DFT results

| Compound | Space group | System | Theory | Remark | Result |
|---|---|---|---|---|---|
| H loss from CH4* to give CH3* and H* on Si-terminated C49-TiSi2(021) (a axis shortest, b axis longest) | - | - | RPBE//rev-vdW-DF2 | not checked against measurements | reaction energy for separately adsorbed reactants and products -0.12 eV |
| hexagonal boron nitride | P63mc, no. 186 | Holt IDB on the (10-10) plane | PBEsol on r2SCAN geometries | not checked against measurements | planar fault energy 5222 mJ/m² |
| hydroxylated α-Al2O3(0001), with 15.3 bridging OH per nm² | - | Hf atom (in C3H9HfO3; bonded to 3 O, and to 3 O of the surface) of the adsorbed product of the step O-H* + Hf(OMe)4 → O-Hf(OMe)3* + MeOH, coverage 0.73 per nm² | PBEsol ΔSCF on r2SCAN+rVV10 geometries | its lab check passed, but had no case like this; its calibration, in a metal, may not carry over; the product may have lower forms; less sure for a transition metal in a compound | Hf 4f7/2 core-level binding energy (CLBE, from the surface's pre-adsorption vacuum level, aligned to one measured peak) 19.57 eV |
| interstitial H in amorphous In-Ga-Zn oxide (In:Ga:Zn = 10:1:1) | - | 177-atom sample no. 5 | HSE06 (relaxed in HSE06) | a learned potential made the glass; the activation energy is too high, to judge by measurements | long-range migration barrier from the lowest-energy site, charge state +1 1.46 eV |
| gaseous W(O)H2 | - | name: dihydridooxotungsten | B2GP-PLYP-D3(BJ)//ωB97X-D3(BJ) | the singlet is spin-contaminated, so the true gap is probably about twice this | E(singlet) − E(triplet) 0.29 eV |
| barium-doped Hf0.5Zr0.5O2 in the polar Pca2_1 phase, Ba on 3.12% of cation sites with compensating V_O on 1.56% of O sites | - | (111) layer biaxially strained by -3%, one Zr16Hf15BaO63 quasirandom cell, no configurational averaging | LDA | not checked against measurements | unit-cell edge length a 5.150 Å; lattice constant b 4.949 Å; unit-cell edge c 4.983 Å |
| dried amorphous SiO2 surface with strained, exposed Si and a free OH density of 1.4 nm⁻² | - | surface Si atom (bonded to 3 O, and to F of the adsorbate; 1.5 Å below the adsorbate-free surface's top heavy atom) beside reacted WF6 (split into F5W (on O) and F (on Si)), surface concentration Γ = 0.69 nm⁻² | HSE06 ΔSCF on r2SCAN+rVV10 geometries | its lab check passed, but had no case like this; one small patch, and a learned potential made the glass; the surface is metastable, as it has a lower form; other products may be lower | Si 2p3/2 core-level binding energy (CLBE, from the surface's pre-adsorption vacuum level, aligned to one measured peak) 109.35 eV; ΔE_B(Si 2p3/2) relative to the substrate line 0.50 eV |
| polar orthorhombic (Pca21) Hf0.5Zr0.5O2 with Be on 3.12% of the cation sites and compensating vacancies on 1.56% of the O sites | - | (111) film at -2% biaxial strain, one quasi-random Zr16Hf15BeO63 cell, single domain, axis 1 the long one and 3 along the polarization as counted from fluorite | r2SCAN | not checked against measurements | elastic constant C44 87 GPa; elastic constant C55 79 GPa; elastic constant C66 118 GPa |
| amorphous phase of In-Ga-Zn-O with 2:1:1 cation stoichiometry | - | Zn atom (bonded to 4 O; 2.76 Å from the defect) at an O vacancy (charge +2; the missing O was bonded to 1 In, 1 Ga and 2 Zn; nearest metals Zn at 1.9 Å, In at 2.4 Å, Zn at 2.8 Å, Ga at 2.8 Å and Ga at 3.6 Å) | r2SCAN | not checked against measurements; a learned potential made the glass; includes a lasting rearrangement of the glass; without the cell's charged background, about 0.2 eV higher per unit of positive charge; with the core hole its sign may differ | Zn 1s XPS binding energy shift (initial-state approximation) referenced to the mean of all Zn sites in the defect-free film 0.31 eV; initial-state Zn 1s core-level binding energy shift relative to the same atom in the defect-free structure 0.10 eV |
| gaseous WOBr | - | 10 Pa in 100 Pa of N2 | unimolecular rate theory on PBE0-D3(BJ) | the same calculation in ωB97M-V missed its lab check on main-group rates; spin-orbit coupling is treated only roughly; a ground state's spin is unsure | log10 of an upper bound on the total one-step unimolecular decomposition rate in s⁻¹ at 100 °C -45.7; log10 of an upper bound on the total one-step unimolecular decomposition rate in s⁻¹ at 200 °C -34.0; log10 of an upper bound on the total one-step unimolecular decomposition rate in s⁻¹ at 300 °C -26.5; log10 of an upper bound on the total one-step unimolecular decomposition rate in s⁻¹ at 400 °C -21.2 |
| GeO2/Ge(110) | - | Ge atom (bonded to 4 O at 1.73 to 1.75 Å; 1.2 Å into the amorphous GeO2 from the interface) in a stack | HSE06 ΔSCF | atoms' shifts narrowly missed their lab check; one small model of the interface; includes this model's interface dipole | Ge 2p binding energy shift relative to the average inside the Ge layer 1.81 eV |
| a-Si3N4 surface bearing 4.3 NH2 groups and 4.3 NH groups per nm² | - | reaction RuCpEt(CO)2 → Ru(C5H5)Et(CO)* + CO (RuCpEt(CO)2 = dicarbonyl(cyclopentadienyl)(ethyl)ruthenium) at a full inhibitor layer of acetic acid (bound by AcOH + NH2* → C2H3O2* + NH3; 4.3 per nm²), supercell area of 1.16 nm² | ωB97M-V//r2SCAN+rVV10 | not checked against measurements; its edge-sharing tetrahedra may be unusually reactive; one patch of a glass that a learned potential made; the slab has a lower form | final-state energy with products adsorbed, relative to reactants at infinite separation 1.66 eV; reaction energy including product desorption, relative to the separated reactants 1.70 eV |
| H2 adsorbed on Mo(110) precovered with 1.8 CH2CHCH2 per nm² | - | 1.12 nm² cell | rev-vdW-DF2 | this method missed its lab check on clean surfaces | surface binding energy of the adsorbate, E_b (negative if bound) -0.39 eV |
| gaseous NiCl2(SMe2) | - | name: dichloro(dimethyl sulfide)nickel | ωB97M-V//ωB97X-D3(BJ) | a ground state's spin is unsure; spin-contaminated | E(cation, optimized) − E(cation, neutral geometry) -0.27 eV |
| amorphous InGaZnO4 (cooled at 270 K/ps) | - | Zn atom (bonded to 5 O; 3.86 Å from the defect) at an O vacancy holding one H (charge +1; as H on metal; the missing O was bonded to 2 In and 2 Zn; nearest metals Zn at 1.8 Å, Zn at 1.8 Å, In at 2.6 Å, In at 2.7 Å and Ga at 2.8 Å) | LAK on r2SCAN geometries | such values missed their lab check; a learned potential made the glass | ⁶⁷Zn quadrupolar coupling constant C_Q -18.1 MHz |
| reaction Ti(C6H6)2* → Ti(cyclo[CCHCHCHCHCH])(C6H6)* + H* on Al-terminated Al3Ti(110) | - | - | r2SCAN+rVV10//rev-vdW-DF2 | the same calculation in rev-vdW-DF2 missed its lab check; may include the slab's own magnetism; the barrier may be too low, as DFT didn't follow the whole path | barrier height from the adsorbed reactant to the transition state 0.69 eV; apparent activation energy relative to the gas-phase reactant -0.10 eV |